Computed values

gaseous CHCl2I, name: dichloroiodomethane by ωB97M-V//ωB97X-D3(BJ) → contribution of iodine 5p atomic orbitals to the molecular orbital holding the excess electron in the dissociated anion 98 %, RMS radius of the excess-electron orbital in the fragmented anion 1.6 Å